DFT results

With DFT (PBEsol), we obtain for the Ta-Nb-Ga compound Ta₂NbGa₂ [P4/mbm, No. 127] a volume of 16.3 Å³/atom.